Q: What does vdW-DF3-opt1 give for Sr₆AgIn (C2/m)?
A: The density of states within about 0.4 eV of the Fermi level is 1.002 states/eV per atom.

Task: estimate the DFT-HSE06 result for a Se_W× center (site 1 of 3) in W₃ReS₄Se₄ (Pmm2) (supercell size: 24 atoms).
Answer: density of states within about 0.4 eV of the Fermi level 0.270 states/eV per atom, spin polarisation near the Fermi level 5.19 %, net spin moment of the cell 0.719 μB and largest spin moment on one atom 0.372 μB

Q: What does HSEsol give for a Ti_Sc center (site 2 of 2) in Sc₆AsS₅ (C2/m) (16.7% Ti-doped)?
A: The density of states within about 0.4 eV of the Fermi level is 0.293 states/eV per atom.

Q: What does BEEF-vdW give for a Cu_Al× center (site 1 of 7) in Pt₄CuAl₇ (R3m) (supercell size: 48 atoms)?
A: The density of states within about 0.4 eV of the Fermi level is 0.389 states/eV per atom.

Q: What does DFT-HSE06 give for a Ge_Rh× center (site 2 of 3) in Sr₂MgRh₄Ge₃ (P4̄m2) (supercell size: 30 atoms)?
A: The density of states within about 0.4 eV of the Fermi level is 0.358 states/eV per atom.

Task: estimate the r²SCAN+SOC result for an In_Si center (site 1 of 2) in HfWSi₂C₄ (P3m1) (1/8 substitution).
Answer: density of states within about 0.4 eV of the Fermi level 0.322 states/eV per atom

Q: What does DFT-r2SCAN give for a V_Ru× center in Nb₂MoRu (P4/mmm) (supercell size: 32 atoms)?
A: The density of states within about 0.4 eV of the Fermi level is 0.500 states/eV per atom.

Q: What does r²SCAN-L give for CuAl2-type dichromium boride?
A: The density of states within about 0.4 eV of the Fermi level is 0.826 states/eV per atom.

Q: What does DFT-HSE06 give for Zn substituting for Ga in Nb2GaN (P63/mmc) (25% Zn)?
A: The density of states within about 0.4 eV of the Fermi level is 0.382 states/eV per atom.

Task: estimate the r²SCAN+rVV10 result for a Ni_Ag center (site 2 of 3) in Ag₅Cu₄ (C2/m) (1/20 substitution).
Answer: density of states within about 0.4 eV of the Fermi level 0.317 states/eV per atom

Task: estimate the HSE12s result for a V_Ga× center (site 2 of 3) in Ca₅Ga₃ (Fmmm) (supercell size: 32 atoms) (remark: doubtful: the average over energy may be far from the value at the Fermi level itself, and can even change the other way).
Answer: density of states within about 0.4 eV of the Fermi level 0.615 states/eV per atom

Task: estimate the DFT-r2SCAN result for MoRu₄Co₃ (Cmm2).
Answer: density of states within about 0.4 eV of the Fermi level 0.979 states/eV per atom, spin polarisation near the Fermi level -7.48 % and largest spin moment on one atom 1.480 μB